First-principles data

1. Ca2Ni3CuSb4 [#115]: r2SCAN meta-GGA reflectance (450 nm) 41 %, reflectance (550 nm) 29 %, reflectance (633 nm) 38 %, reflectance (650 nm) 41 %
2. Ca3RhSi3 [#63]: r2SCAN meta-GGA reflectance (450 nm) 43 %, reflectance (550 nm) 51 %, reflectance (633 nm) 47 %, reflectance (650 nm) 47 %
3. La2Pt4CuSi3 [#115]: r2SCAN meta-GGA reflectance (450 nm) 46 %, reflectance (550 nm) 45 %, reflectance (633 nm) 48 %, reflectance (650 nm) 48 %
4. AgAl5 [#164]: r2SCAN meta-GGA reflectance (450 nm) 87 %, reflectance (550 nm) 86 %, reflectance (633 nm) 84 %, reflectance (650 nm) 83 %
5. BiSc5Se4 [Immm]: r2SCAN meta-GGA reflectance (450 nm) 27 %, reflectance (550 nm) 24 %, reflectance (633 nm) 27 %, reflectance (650 nm) 28 %
6. Co2RhSe6 [C2/m]: r2SCAN meta-GGA reflectance (450 nm) 51 %, reflectance (550 nm) 54 %, reflectance (633 nm) 53 %, reflectance (650 nm) 52 %
7. Y3Pd4Ge4 [Immm]: r2SCAN meta-GGA reflectance (450 nm) 34 %, reflectance (550 nm) 44 %, reflectance (633 nm) 48 %, reflectance (650 nm) 49 %
8. BaMg6Sn2 [#123]: r2SCAN meta-GGA reflectance (450 nm) 65 %, reflectance (550 nm) 68 %, reflectance (633 nm) 69 %, reflectance (650 nm) 69 %
9. SrNi2Al9 [I41/amd]: r2SCAN meta-GGA reflectance (450 nm) 61 %, reflectance (550 nm) 66 %, reflectance (633 nm) 67 %, reflectance (650 nm) 67 %
10. BaRhIn [#62]: r2SCAN meta-GGA reflectance (450 nm) 54 %, reflectance (550 nm) 55 %, reflectance (633 nm) 58 %, reflectance (650 nm) 59 %
11. Sr4PdAg3 [#25]: r2SCAN meta-GGA reflectance (450 nm) 53 %, reflectance (550 nm) 57 %, reflectance (633 nm) 61 %, reflectance (650 nm) 61 %
12. ZrTeSeS [#11]: r2SCAN+rVV10 reflectance (450 nm) 41 %, reflectance (550 nm) 41 %, reflectance (633 nm) 42 %, reflectance (650 nm) 42 %
13. Sr2Pd3Ag [P63/mmc]: r2SCAN meta-GGA reflectance (450 nm) 48 %, reflectance (550 nm) 53 %, reflectance (633 nm) 53 %, reflectance (650 nm) 53 %
14. La2RhAl3 [#166]: r2SCAN meta-GGA reflectance (450 nm) 56 %, reflectance (550 nm) 60 %, reflectance (633 nm) 61 %, reflectance (650 nm) 62 %
15. LiAg2Ge [#225]: r2SCAN meta-GGA reflectance (450 nm) 42 %, reflectance (550 nm) 31 %, reflectance (633 nm) 52 %, reflectance (650 nm) 65 %
16. Ca2Ni6SiP [R-3m]: r2SCAN meta-GGA reflectance (450 nm) 53 %, reflectance (550 nm) 58 %, reflectance (633 nm) 61 %, reflectance (650 nm) 61 %